formula	case	method	remark	forward intrinsic coercive field (maximum-slope estimate from the switching path) [MV/cm]	intrinsic coercive field from the maximum slope of the switching path, backward [MV/cm]
wurtzite GaN with 12.5% Sc on the cation sublattice	stress-free, one quasi-random Ga42Sc6N48 cell, uniform polarization reversal through the layered hexagonal structure	r2SCAN+rVV10	this method missed its lab check; real films switch at far lower fields	33.2	33.2
wurtzite Al0.67Sc0.33N with Ca on 12.5% of the cation sites and compensating vacancies on 4.17% of the N sites	stress-free, one quasi-random Al26Sc16Ca6N46 cell, uniform polarization reversal through the layered hexagonal structure	r2SCAN+rVV10	this method missed its lab check; real films switch at far lower fields	8.5	5.2
Pca2₁ Hf0.5Zr0.5O2 with 18.8% Bi on cation sites, compensated by vacancies on 4.69% of O sites	stress-free, one quasi-random Hf13Zr13Bi6O61 cell, uniform polarization reversal with oxygen crossing the cation planes, through Pbcm	LDA	the same calculation in r2SCAN+rVV10 missed its lab check; real films switch at far lower fields	18.2	15.8
wurtzite ZnO with In on 4.17% of the cation sites and compensating vacancies on 2.08% of the cation sites	stress-free, one quasi-random Zn45In2O48 cell, uniform polarization reversal through the layered hexagonal structure	PBEsol	the same calculation in r2SCAN+rVV10 missed its lab check; real films switch at far lower fields	15.2	16.0
Y- and F-doped o-ZrO2 (Pca2₁), Y on 6.25% of cation sites and F on 3.12% of anion sites	stress-free, one quasi-random Zr30Y2O62F2 cell, uniform polarization reversal with the polar and spacer layers swapping roles	r2SCAN	the same calculation in r2SCAN+rVV10 missed its lab check; real films switch at far lower fields	9.8	5.9
HfO2 in the polar orthorhombic Pca2_1 structure with Si replacing 6.25% of the cations, the dopants filling adjacent (001) cation planes of the polar phase in turn	stress-free, Hf30Si2O64 cell, uniform polarization reversal with oxygen crossing the cation planes, through Pbcm	r2SCAN+rVV10	this method missed its lab check; real films switch at far lower fields	27.3	26.9
polar orthorhombic (Pca21) ZrO2 with Ni on 6.25% of the cation sites and compensating vacancies on 3.12% of the O sites	stress-free, one quasi-random Zr30Ni2O62 cell, uniform polarization reversal through the tetragonal structure	r2SCAN	the same calculation in r2SCAN+rVV10 missed its lab check; real films switch at far lower fields	6.5	6.9
wurtzite AlN with 50% Sc on the cation sublattice, the Sc atoms occupying only every other basal plane	stress-free, Al24Sc24N48 cell, uniform polarization reversal through the layered hexagonal structure	PBEsol	the same calculation in r2SCAN+rVV10 missed its lab check; real films switch at far lower fields	8.1	8.1
wurtzite AlN with Ca on 4.17% of the cation sites and Ta on 2.08% of the cation sites	stress-free, one quasi-random Al45Ca2TaN48 cell, uniform polarization reversal through the layered hexagonal structure	LDA	the same calculation in r2SCAN+rVV10 missed its lab check; real films switch at far lower fields	24.2	24.2
polar o-HfO2 with 6.25% of the cations replaced by Ce	(111) film at -1% biaxial strain, one quasi-random Hf30Ce2O64 cell, uniform polarization reversal with oxygen crossing the cation planes, through Pbcm	PBEsol	the same calculation in r2SCAN+rVV10 missed its lab check; real films switch at far lower fields	20.3	19.1
Pca2₁ Hf0.5Zr0.5O2 with 6.25% Sc on cation sites, compensated by vacancies on 1.56% of O sites	(111) film at -3% biaxial strain, one quasi-random Hf15Zr15Sc2O63 cell, uniform polarization reversal through the tetragonal structure	r2SCAN	the same calculation in r2SCAN+rVV10 missed its lab check; probably an upper bound; real films switch at far lower fields	6.7	8.3
wurtzite Al0.75Sc0.25N with Ga on 8.33% of the cation sites	(0001) film at -3% biaxial strain, one quasi-random Al32Sc12Ga4N48 cell, uniform polarization reversal through the layered hexagonal structure	PBEsol	the same calculation in r2SCAN+rVV10 missed its lab check; real films switch at far lower fields	38.7	38.7
Pca2₁ ZrO2 with 3.12% Sr on cation sites, compensated by vacancies on 1.56% of O sites	(001) film at -1% biaxial strain, one quasi-random Zr31SrO63 cell, uniform polarization reversal with the polar and spacer layers swapping roles	LDA	the same calculation in r2SCAN+rVV10 missed its lab check; real films switch at far lower fields	8.1	6.4
polar orthorhombic (Pca21) HfO2 with Y on 6.25% of the cation sites, compensating vacancies on 1.56% of the O sites and uncompensated vacancies on 1.56% of the O sites	stress-free, one quasi-random Hf30Y2O62 cell, uniform polarization reversal through the tetragonal structure	r2SCAN	the same calculation in r2SCAN+rVV10 missed its lab check; real films switch at far lower fields	15.0	12.7
Pca2₁ ZrO2 with 6.25% Sc on cation sites, compensated by vacancies on 1.56% of O sites	(111) film at +1% biaxial strain, one quasi-random Zr30Sc2O63 cell, uniform polarization reversal with oxygen crossing the cation planes, through Pbcm	r2SCAN	the same calculation in r2SCAN+rVV10 missed its lab check; real films switch at far lower fields	15.9	15.6
Pca2₁ ZrO2 with 3.12% Ca on cation sites, compensated by vacancies on 1.56% of O sites	(111) film at -2% biaxial strain, one quasi-random Zr31CaO63 cell, uniform polarization reversal with the polar and spacer layers swapping roles	LDA	the same calculation in r2SCAN+rVV10 missed its lab check; real films switch at far lower fields	11.1	7.8
polar o-HfO2 with 6.25% of the cations replaced by Ce	stress-free, one quasi-random Hf30Ce2O64 cell, uniform polarization reversal with the polar and spacer layers swapping roles	r2SCAN	the same calculation in r2SCAN+rVV10 missed its lab check; another path to the same state is lower; real films switch at far lower fields	14.3	14.3
wurtzite AlN with Ca on 8.33% of the cation sites and Si on 8.33% of the cation sites	(0001) film at 0% biaxial strain, one quasi-random Al40Ca4Si4N48 cell, uniform polarization reversal through the layered hexagonal structure	PBEsol	the same calculation in r2SCAN+rVV10 missed its lab check; real films switch at far lower fields	37.6	37.8
polar orthorhombic (Pca21) HfO2	(001) film at +2% biaxial strain, uniform polarization reversal with the polar and spacer layers swapping roles	r2SCAN	the same calculation in r2SCAN+rVV10 missed its lab check; real films switch at far lower fields	45.5	27.2
Y-doped polar orthorhombic ZrO2 (Pca2₁) with Y on 12.5% of cation sites, compensating vacancies on 3.12% of O sites, and the dopants filling adjacent cation planes normal to b in turn	stress-free, Zr28Y4O62 cell, uniform polarization reversal through the tetragonal structure	LDA	the same calculation in r2SCAN+rVV10 missed its lab check; the polar phase is strongly distorted; includes an atom's hop to another site; real films switch at far lower fields	5.8	7.5
polar Pca2₁ phase of ZrO2 with 6.25 cat.% Gd and 6.25 cat.% Ta	stress-free, one quasi-random Zr28Gd2Ta2O64 cell, uniform polarization reversal through the tetragonal structure	PBEsol	the same calculation in r2SCAN+rVV10 missed its lab check; probably an upper bound; real films switch at far lower fields	10.3	9.2
wurtzite GaN with Ca on 16.7% of the cation sites and Ge on 16.7% of the cation sites	stress-free, one quasi-random Ga32Ca8Ge8N48 cell, uniform polarization reversal through the layered hexagonal structure	r2SCAN+rVV10	this method missed its lab check; real films switch at far lower fields	38.6	39.8
wurtzite ZnO with 33.3% Mg on the cation sublattice	(0001) film at -1% biaxial strain, one quasi-random Zn32Mg16O48 cell, uniform polarization reversal through the layered hexagonal structure	r2SCAN+rVV10	this method missed its lab check; real films switch at far lower fields	29.0	29.1
polar Pca2₁ phase of ZrO2 with 12.5 cat.% In and 12.5 cat.% Ta	stress-free, one quasi-random Zr24In4Ta4O64 cell, uniform polarization reversal with oxygen crossing the cation planes, through Pbcm	LDA	the same calculation in r2SCAN+rVV10 missed its lab check; real films switch at far lower fields	16.2	14.3